DFT results

When monoclinic ZrMo2WTe8 (No. 6) is calculated with rVV10, the density of states within about 0.4 eV of the Fermi level is 0.510 states/eV per atom.

We ran rev-vdW-DF2 on a neutral Se vacancy (site 1 of 3) in SnPt2Se6 (P-3m1) (36-atom cell) (remark: doubtful: the average over energy may be far from the value at the Fermi level itself, and can even change the other way) and found that its density of states within about 0.4 eV of the Fermi level is 0.269 states/eV per atom.

When a copper-on-ruthenium substitution in B2 ZrRu (1 of 16 replaced) is calculated with DFT-PBEsol, the density of states within about 0.4 eV of the Fermi level is 0.401 states/eV per atom.

When a neutral zirconium-site vacancy in tetragonal Hf3ZrN4 (No. 123) (cell size N_atoms = 32) is calculated with DFT-r2SCAN, the density of states within about 0.4 eV of the Fermi level is 0.248 states/eV per atom.